With HSE06 on r2SCAN geometries, we obtain for an O atom (bonded to 2 In and 2 Ga; to 2 In and 1 Ga without the defect; 2.86 Å from the defect) at interstitial H (charge -1; as H on metal; nearest metals Zn at 1.6 Å, In at 1.9 Å, In at 3.0 Å, In at 3.4 Å and In at 3.5 Å) in non-crystalline In–Ga–Zn oxide with [In]:[Ga]:[Zn] = 3:1:1 (remark: such values missed their lab check; a learned potential made the glass; usually not the lowest form at this charge) a C_Q(¹⁷O) of 3.15 MHz.
With r²SCAN, we obtain for an O atom (bonded to 3 In at 2.03 to 2.22 Å) in non-crystalline In–Ga–Zn oxide with [In]:[Ga]:[Zn] = 5:1:6 (sample 5, generated by quenching, no defect introduced) (remark: such values missed their lab check; a learned potential made the glass) a C_Q(¹⁷O) of 4.61 MHz and an EFG tensor asymmetry of 0.58.
With HSE06 on r2SCAN geometries, we obtain for an O atom (bonded to 3 In at 2.10 to 2.19 Å) in In-Zn-O in the amorphous phase (In:Zn at. ratio 1:2) (sample 6, generated by quenching, no defect introduced) (remark: such values missed their lab check; a learned potential made the glass) a C_Q(¹⁷O) of 3.76 MHz.
With r²SCAN, we obtain for an O atom (bonded to 2 In and 1 Ga at 1.85 to 2.18 Å) in In-Ga-O in the amorphous phase (In:Ga at. ratio 1:2) (sample 7, generated by quenching, no defect introduced) (remark: such values missed their lab check; a learned potential made the glass) a C_Q(¹⁷O) of -2.77 MHz and an EFG tensor asymmetry of 0.75.
With r²SCAN, we obtain for an O atom (bonded to 4 Zn at 1.92 to 2.04 Å) in amorphous Ga-Zn oxide (Ga:Zn = 1:2) (defect-free, quenched sample 7) (remark: such values missed their lab check; a learned potential made the glass) a C_Q(¹⁷O) of 3.18 MHz and an EFG tensor asymmetry of 0.39.
Calculations on an O atom (bonded to 1 In and 4 Zn; to 1 In and 3 Zn without the defect; 3.33 Å from the defect) at interstitial H (charge -1; as a hydroxyl; nearest metals In at 2.3 Å, In at 2.5 Å, Zn at 2.5 Å, Zn at 2.6 Å and Zn at 2.7 Å) in non-crystalline In–Ga–Zn oxide with [In]:[Ga]:[Zn] = 2:1:3 with r²SCAN (remark: such values missed their lab check; a learned potential made the glass; metals trap two of the electrons, and in HSE06 such forms are almost never as stable as charge +1) yield a C_Q(¹⁷O) of -2.05 MHz and an EFG tensor asymmetry of 0.74.
Calculations on an O atom (bonded to 1 Ga and 3 Zn at 1.86 to 2.07 Å) in non-crystalline In–Ga–Zn oxide with [In]:[Ga]:[Zn] = 1:3:6 (sample 6, generated by quenching, no defect introduced) with HSE06 on r2SCAN geometries (remark: such values missed their lab check; a learned potential made the glass) yield a C_Q(¹⁷O) of -2.35 MHz.
With HSE06 on r2SCAN geometries, we obtain for an O atom (bonded to 2 Ga and 1 Zn; 3.02 Å from the defect) at an O vacancy with one H 3.4 Å away (charge +1; as H on metal; the missing O was bonded to 2 Ga and 1 Zn; the metals nearest to the vacant site are Ga at 1.7 Å, Ga at 2.0 Å, Zn at 2.1 Å, Ga at 3.3 Å and Zn at 3.4 Å) in Ga-Zn-O in the amorphous phase (Ga:Zn at. ratio 2:1) (remark: such values missed their lab check; a learned potential made the glass) a C_Q(¹⁷O) of 4.70 MHz.
With LAK on r2SCAN geometries, we obtain for an O atom (bonded to 3 In; 3.33 Å from the defect) at an O vacancy holding one H (charge -1; as H on metal; the missing O was bonded to 2 In, 1 Ga and 1 Zn; nearest metals In at 1.7 Å, Ga at 2.0 Å, In at 2.4 Å, Zn at 2.7 Å and Zn at 3.4 Å) in low-density non-crystalline InGaZnO4 (mass density 4.75 g/cm³) (remark: such values missed their lab check; a learned potential made the glass; it may ionize in a larger cell; metals trap two of the electrons, and in HSE06 such forms are almost never as stable as charge +1) a C_Q(¹⁷O) of 4.97 MHz.
With r²SCAN, we obtain for an O atom (neighbours Ga at 1.84 Å (which has 3 O), Ga at 1.89 Å (4 O), Zn at 2.01 Å (4 O); 1.87 Å from the defect) at an O vacancy with one H 3.8 Å away (charge -1; as H on metal; the missing O was bonded to 3 Ga; the metals nearest to the vacant site are Ga at 1.4 Å, In at 2.1 Å, Zn at 2.4 Å, Ga at 3.3 Å and Ga at 3.4 Å) in non-crystalline In–Ga–Zn oxide with [In]:[Ga]:[Zn] = 1:3:2 (remark: such values missed their lab check; a learned potential made the glass; metals trap two of the electrons, and in HSE06 such forms are almost never as stable as charge +1; the sign means little, as η is near 1) a C_Q(¹⁷O) of 4.27 MHz and an EFG tensor asymmetry of 0.93.
Calculations on an O atom (bonded to 1 In and 3 Ga; to 1 In and 2 Ga without the defect; 1.59 Å from the defect) at an O vacancy (charge +2; the missing O was bonded to 2 In and 2 Ga; nearest metals In at 1.8 Å, Ga at 2.1 Å, In at 2.2 Å, Ga at 2.6 Å and Ga at 3.4 Å) in In-Ga-O in the amorphous phase (In:Ga at. ratio 2:1) with r²SCAN (remark: such values missed their lab check; a learned potential made the glass; includes a lasting rearrangement of the glass; the sign means little, as η is near 1) yield a C_Q(¹⁷O) of 3.90 MHz and an EFG tensor asymmetry of 0.93.
Calculations on an O atom (bonded to 1 In and 2 Ga; 3.96 Å from the defect) at interstitial H (charge +1; as a hydroxyl; nearest metals Zn at 2.3 Å, In at 2.4 Å, In at 2.6 Å, In at 2.7 Å and In at 3.5 Å) in non-crystalline In–Ga–Zn oxide with [In]:[Ga]:[Zn] = 3:2:1 with r²SCAN (remark: such values missed their lab check; a learned potential made the glass) yield a C_Q(¹⁷O) of 5.30 MHz and an EFG tensor asymmetry of 0.67.
Calculations on an O atom (bonded to 3 In; 2.84 Å from the defect) at an O vacancy holding one H (charge -1; as H on metal; the missing O was bonded to 1 In and 2 Ga; nearest metals Ga at 2.0 Å, Ga at 2.2 Å, In at 2.3 Å, In at 2.8 Å and In at 3.5 Å) in In-Ga-O in the amorphous phase (In:Ga at. ratio 1:1) with LAK on r2SCAN geometries (remark: such values missed their lab check; a learned potential made the glass; metals trap two of the electrons, and in HSE06 such forms are almost never as stable as charge +1; includes a lasting rearrangement of the glass) yield a C_Q(¹⁷O) of 5.25 MHz.
Calculations on an O atom (bonded to 3 Ga at 1.85 to 1.93 Å) in non-crystalline In–Ga–Zn oxide with [In]:[Ga]:[Zn] = 1:2:1 (sample 5, generated by quenching, no defect introduced) with r²SCAN (remark: such values missed their lab check; a learned potential made the glass) yield a C_Q(¹⁷O) of 4.48 MHz and an EFG tensor asymmetry of 0.33.
With r²SCAN, we obtain for an O atom (bonded to 2 In and 2 Ga; to 1 In and 2 Ga without the defect; 2.95 Å from the defect) at interstitial H (charge -1; as a hydroxyl; nearest metals In at 2.6 Å, Ga at 2.8 Å, In at 2.9 Å, Ga at 3.0 Å and In at 3.1 Å) in non-crystalline In–Ga–Zn oxide with [In]:[Ga]:[Zn] = 2:3:1 (remark: such values missed their lab check; a learned potential made the glass; metals trap two of the electrons, and in HSE06 such forms are almost never as stable as charge +1; includes a lasting rearrangement of the glass) a C_Q(¹⁷O) of 3.12 MHz and an EFG tensor asymmetry of 0.40.
With r²SCAN, we obtain for an O atom (bonded to 2 In and 2 Zn; 3.03 Å from the defect) at interstitial H (charge -1; as a hydroxyl; nearest metals Zn at 2.4 Å, Ga at 2.6 Å, Zn at 2.6 Å, Ga at 2.7 Å and Zn at 2.8 Å) in amorphous In-Ga-Zn oxide (In:Ga:Zn = 1:1:4) (remark: such values missed their lab check; a learned potential made the glass; the structure isn't a minimum in HSE06; it may ionize in a larger cell; metals trap two of the electrons, and in HSE06 such forms are almost never as stable as charge +1; includes a lasting rearrangement of the glass) a C_Q(¹⁷O) of -2.29 MHz and an EFG tensor asymmetry of 0.38.